r2SCAN+rVV10 with HSE06 band edges predicts that ZrO2(101) [P4_2/nmc] covered by BaPdS2(110) [Cmcm] has a valence offset (film less substrate) of 3.04 eV and a conduction offset (film less substrate) of -1.45 eV.
r2SCAN+rVV10 with HSE06 band edges gives the PtTe2/WS2 vdW heterojunction an electron barrier from the lower sheet into the upper of -0.140 eV.
DFT (r2SCAN) gives the amorphous Al2O3–Ru3Mn interface (remark: a learned potential made the glass; this method failed a lab check: effective work function on HfO₂) an effective work function of 4.47 eV.
r2SCAN+rVV10 gives a HfN(100) [Fm-3m]/SrSe(100) [Fm-3m] junction, coincidence cell 2 a shortest distance across of 2.93 Å and an interface dipole of 0.181 eV.
HSE06 with r2SCAN's spin-orbit shift gives CaFI on ZrNBr a theoretical lower sheet's gap of 2.58 eV and a theoretical upper sheet's gap of 5.25 eV.
r2SCAN+rVV10 predicts that a Dy2O3(110) [Ia-3]/SiC(110) [F-43m] junction has a work of separation of 2.02 J/m², a shortest distance across of 1.69 Å and an interface dipole of -2.76 eV.
r2SCAN+rVV10 with HSE06 band edges gives single-layer MoSe2 in contact with Cu(110) (remark: this method failed a lab check: a barrier's change between two contacts, against spectra) an electron barrier of 0.593 eV and a hole barrier of 1.21 eV.
r2SCAN with HSE06 band edges gives Sr on InGaAs2(110) (remark: this method failed a lab check: a barrier's change between two contacts on one III–V crystal; this method failed a lab check: a barrier's change between two nitrides or other such compounds on Si or Ge) an electron barrier of -0.223 eV and a hole barrier of 0.742 eV.
r2SCAN+rVV10 with HSE06 band edges gives Ru(0001) [P6_3/mmc] deposited on Sr2Si(010) [Pnma] (remark: this method failed a lab check: a barrier's change between two metals on one substrate) an electron barrier of -0.125 eV and a hole barrier of 0.917 eV.
r2SCAN+rVV10 predicts that a Cu3TaSe4(110) [P-43m]/CuGaS2(101) [I-42d] junction has a work of separation of 0.696 J/m², a shortest distance across of 2.13 Å and an interface dipole of -0.784 eV.
r2SCAN+rVV10 predicts that a MgO(100) [Fm-3m]/Cs2HgO2(001) [I4/mmm] junction has a work of separation of 0.221 J/m², a shortest distance across of 2.38 Å and an interface dipole of 2.30 eV.
r2SCAN+rVV10 gives a Mn2Au(001) [I4/mmm]/Co2FeAl(110) [Fm-3m] junction a work of separation of 3.32 J/m², a shortest distance across of 2.27 Å and a contact potential of -0.896 eV.